First-principles data

At the PBEsol level, Ti incorporated on the Ta sublattice (site 1 of 2) in ordered Ta0.5Nb0.5As0.5P0.5 (No. 7) (site fraction 1/8) (remark: doubtful) shows a substitution energy of -0.50 eV.